DFT results

When tetragonal In$_{2}$S$_{3}$ is calculated with DFT (r2SCAN), the net spin moment is 0.00 μB/atom.
We ran hybrid DFT (HSE06) on BaGeO$_{2}$ (P$\bar{1}$, No. 2) and found that its net spin moment is 0.00 μB/atom.
When AlNbMoO$_{7}$ (P$\bar{1}$, No. 2) is calculated with r²SCAN+rVV10, the net spin moment is 0.00 μB/atom.
We ran DFT (r2SCAN) on Y$_{4}$Ge (P$\bar{3}$m1, No. 164) (remark: the magnetic order is undecided) and found that its net spin moment is 0.00 μB/atom.
We ran DFT (r2SCAN) on Mg$_{2}$Ni$_{6}$Ga$_{5}$ (Pm$\bar{3}$, No. 200) and found that its net spin moment is 0.00 μB/atom.
We ran r²SCAN+U on Zn11Fe2O14 (R3m) and found that its net spin moment is 0.00 μB/atom.
When Be$_{2}$GeON$_{2}$ (Cmc2$_{1}$, No. 36) is calculated with DFT (r2SCAN), the net spin moment is 0.00 μB/atom.
We ran DFT (r2SCAN) on Mn$_{3}$CoIr$_{4}$ (P$\bar{3}$m1, No. 164) and found that its net spin moment is 0.00 μB/atom.
We ran DFT (r2SCAN) on HfTaN$_{3}$ (Ibca, No. 73) and found that its net spin moment is 0.00 μB/atom.
When Ni$_{2}$MoSe$_{5}$ (P$\bar{3}$m1, No. 164) is calculated with r²SCAN+rVV10, the net spin moment is 0.00 μB/atom.
We ran DFT (r2SCAN) on TiCr$_{2}$In (I4/mmm, No. 139) and found that its net spin moment is 0.00 μB/atom.
When Ba$_{3}$MgO$_{4}$ (P4/nmm, No. 129) is calculated with r²SCAN+rVV10, the net spin moment is 0.00 μB/atom.
We ran r²SCAN+rVV10 on SnMo$_{2}$O$_{7}$ (P2$_{1}$/c, No. 14) and found that its net spin moment is 0.01 μB/atom.
We ran r²SCAN+rVV10 on Ge2Te (P63/mmc) and found that its net spin moment is 0.00 μB/atom.
We ran r²SCAN+U+rVV10 on CoSnF$_{7}$ (C222$_{1}$, No. 20) and found that its net spin moment is 0.00 μB/atom.
We ran r²SCAN+rVV10 on Ga$_{3}$CrTe$_{6}$ (R$\bar{3}$m, No. 166) and found that its net spin moment is 0.33 μB/atom.
We ran DFT (r2SCAN) on CsRuO2 (Cmcm) and found that its net spin moment is 0.00 μB/atom.
When CsCl-type TiZn is calculated with DFT (PBEsol), the net spin moment is 0.00 μB/atom.
When BaMgMoO$_{5}$ (P$\bar{1}$, No. 2) is calculated with DFT (r2SCAN), the net spin moment is 0.00 μB/atom.
When SmBe$_{2}$ScS$_{5}$ (Cm, No. 8) is calculated with r²SCAN+rVV10 (remark: 4f moments left out), the net spin moment is 0.00 μB/atom.
When MgCoTe3 (P21/m) is calculated with r²SCAN+rVV10, the net spin moment is 0.00 μB/atom.
When Nb$_{2}$SiO$_{7}$ (P4/mbm, No. 127) is calculated with r²SCAN+rVV10, the net spin moment is 0.00 μB/atom.
When AgInO(AsO$_{4}$) (P$\bar{1}$, No. 2) is calculated with HSE06+D3, the net spin moment is 0.00 μB/atom.
When BaSr$_{3}$Ag$_{4}$Bi$_{4}$ (C2/m, No. 12) is calculated with r²SCAN+rVV10, the net spin moment is 0.00 μB/atom.
We ran r²SCAN+rVV10 on Sn$_{2}$BiF (P$\bar{6}$2c, No. 190) and found that its net spin moment is 0.00 μB/atom.
We ran r²SCAN+rVV10 on SrB$_{2}$O$_{3}$(OH)$_{2}$ (P2$_{1}$, No. 4) and found that its net spin moment is 0.00 μB/atom.
When TaSe (P1) is calculated with r²SCAN+rVV10 (remark: the magnetic order is undecided), the net spin moment is 0.02 μB/atom.
When Ba$_{2}$MnTaO$_{6}$ (P4$_{2}$/mmc, No. 131) is calculated with DFT (r2SCAN), the net spin moment is 0.40 μB/atom.
We ran DFT (r2SCAN) on B3 Cu1 Nb5 (Cmcm, No. 63) and found that its net spin moment is 0.00 μB/atom.
We ran DFT (r2SCAN) on Nb3NiSi2 (I4/mmm) (remark: the magnetic order is undecided) and found that its net spin moment is 0.09 μB/atom.
When YHf$_{3}$N$_{5}$ (C2/m, No. 12) is calculated with DFT (r2SCAN), the net spin moment is 0.00 μB/atom.
When As1 Br1 Mg2 (I-42d, No. 122) is calculated with hybrid DFT (HSE06), the net spin moment is 0.00 μB/atom.